First-principles data

When substitutional Si on the Ga site (Si_{Ga}) in a sheet of Mn2Ga2Se5 (12.5% Si substitution) is calculated with HSE (remark: not the ground state), the density of states within about 0.4 eV of the Fermi level is 0.099 states/eV per atom, the spin polarisation near the Fermi level is -20.61 %, the net spin moment of the cell is 39.68 μB and the largest spin moment on one atom is 4.619 μB. When a neutral Te-site vacancy (V_{Te}) (site 2 of 4) in Mg2Zn5Te7 (No. 44) (28-atom host supercell, chemical potentials taken from the elemental phases) is calculated with r²SCAN, the defect formation energy is 3.54 eV. We ran vdW-DF on substitutional H on the O site (H_{O}) in akimotoite (MgSiO3) (substituted fraction x = 1/42) and found that its net spin moment of the cell is 1 μB and its largest spin moment on one atom is 0.320 μB. When Zr3RhGa5 (P-62m) is calculated with GGA-PBEsol, the lowest optical phonon at the zone centre (negative if imaginary) is 122.2 cm⁻¹. When a neutral Ca antisite on the Al site (Ca_{Al}) (12-fold site) in CaMn4Al8 (No. 71) (periodic cell with 26 atoms) is calculated with mTASK, the density of states within about 0.4 eV of the Fermi level is 0.448 states/eV per atom, the spin polarisation near the Fermi level is -43.84 %, the net spin moment of the cell is 24.57 μB and the largest spin moment on one atom is 3.351 μB. We ran mTASK on substitutional Hg on the Ga site (Hg_{Ga}) (site 2 of 3) in GaAlO3 (No. 8) (substituted fraction x = 1/9) and found that its net spin moment of the cell is 1 μB and its largest spin moment on one atom is 0.218 μB. We ran r²SCAN on a neutral Sn antisite on the Si site (Sn_{Si}) (site 5 of 5) in SnSi5C2Ge4 (No. 1) (periodic cell with 24 atoms) and found that its density of states within about 0.4 eV of the Fermi level is 0.171 states/eV per atom. We ran MS2 on a neutral Te-site vacancy (V_{Te}) in Pb3Se2Te (No. 10) (24-atom host supercell, chemical potentials taken from the elemental phases) (remark: doubtful: it includes the strain energy of another functional's geometry) and found that its defect formation energy is 2.14 eV. When substitutional Mn on the Mo site (Mn_{Mo}) in tetragonal BaMoO4 (substituted fraction x = 1/4) is calculated with HSE, the calculated gap between filled and empty levels is 2.133 eV, the net spin moment of the cell is 1 μB and the largest spin moment on one atom is 0.856 μB. When substitutional Sn on the Al site (Sn_{Al}) in Sc3InAl2N6 (No. 47) (substituted fraction x = 1/8) is calculated with MACE-MPA-0 (machine-learned potential), the substitution energy is 2.79 eV. We ran HSE on the (11-20) surface of Sc4GaC2Bi (P-6m2) (8.4 Å film) (remark: doubtful: it includes the strain energy of another functional's geometry) and found that its surface energy is 1.42 J/m². We ran HSE on Y7PbN8 (No. 69) (close dopant pair) (remark: doubtful: it includes the strain energy of another functional's geometry) and found that its interaction energy of the pair (negative for attraction) is -0.003 eV. When the AgNiS2(11-20) surface (No. 194) (slab thickness = 6.6 Å) is calculated with SG4, the work function is 5.09 eV. We ran GGA-PBEsol on substitutional Co on the Sn site (Co_{Sn}) in Ti2Sn (No. 194) (substituted fraction x = 1/12) and found that its density of states within about 0.4 eV of the Fermi level is 1.024 states/eV per atom. When the CaCu2Al(11-20) surface (No. 160) (slab thickness = 6.3 Å) is calculated with HSE12s, the density of states within about 0.2 eV of the Fermi level is 0.393 states/eV per atom. When the Y2Ni3Cu(10-10) surface (No. 194) (slab thickness = 8.8 Å) is calculated with N12 (remark: doubtful: it includes the strain energy of another functional's geometry), the surface energy is 1.48 J/m². When TiV2N (No. 129) is calculated with r²SCAN, the lattice constant a is 3.022 Å, the lattice constant c is 10.18 Å, the density is 5.850 g/cm³, the mean distance to the nearest neighbour is 2.117 Å and the shortest distance between two atoms is 1.941 Å. We ran PBEsol+DMFT on substitutional As on the S site (As_{S}) (site 3 of 4) in W2MoVS8 (No. 44) (substituted fraction x = 1/16) and found that its largest lasting moment of a d shell in the paramagnet is 0.280 μB and its largest instantaneous moment of a d shell is 1.795 μB. When Hf4ZrSc3Al12 (P1) is calculated with GGA-PBEsol, the density of states within about 0.4 eV of the Fermi level is 0.652 states/eV per atom and the energy of mixing from HfZrAl3 and HfScAl3 in the C2 structure is 4.873 meV/atom. When a neutral Te-site vacancy (V_{Te}) (site 2 of 4) in Ge3STe2 (No. 1) (48-atom host supercell, chemical potentials taken from the elemental phases) is calculated with HSE (remark: doubtful: it includes the strain energy of another functional's geometry), the defect formation energy is 1.08 eV. We ran N12 on InPd4Bi2Sb (No. 44) and found that its density of states within about 0.4 eV of the Fermi level is 0.467 states/eV per atom. We ran GGA-PBEsol on the Zr3RuRh2(10-10) surface (No. 164) (slab thickness = 4.0 Å) and found that its work function is 3.61 eV. We ran GGA-PBEsol on MgPb4S4Se (Imm2) and found that its volume is 24.8 Å³ per atom. When the (10-10) surface of Ca2Mg3Ir (P63/mmc) (15.3 Å film) is calculated with r²SCAN, the calculated band gap is 0.00 eV. When La4Ni8AgAuSb6 (No. 121) is calculated with r2SCAN-L (remark: doubtful: it includes the strain energy of another functional's geometry), the energy of formation is -0.66 eV per atom. We ran HISS on Mg2Hg4MnZnTe8 (No. 121) and found that its mean electron mass is 0.10 electron masses. We ran HSE on ZrSc7Pt4Zn2 (No. 166) (far configuration) and found that its density of states within about 0.4 eV of the Fermi level is 0.493 states/eV per atom. We ran r²SCAN on the MgZr3Pt2PdAl2(110) surface (No. 38) (slab thickness = 5.2 Å) and found that its density of states within about 0.2 eV of the Fermi level is 0.731 states/eV per atom. We ran DFT-LDA on the MgGa5(110) surface (No. 12) (slab thickness = 14.7 Å) (remark: doubtful: it includes the strain energy of another functional's geometry) and found that its surface energy is 0.62 J/m². When the double perovskite Ca2FeMoO6(010) surface (slab thickness = 5.5 Å) is calculated with r²SCAN, the electron affinity is 3.16 eV. We ran HSE on substitutional Mo (Mo_{W}) (12-fold site) in A15 W (substituted fraction x = 1/32) and found that its density of states within about 0.4 eV of the Fermi level is 0.271 states/eV per atom. When a neutral Bi-site vacancy (V_{Bi}) in Sc4InBiN2 (No. 187) (periodic cell with 32 atoms) is calculated with r2SCAN+SOC, the density of states within about 0.4 eV of the Fermi level is 0.489 states/eV per atom.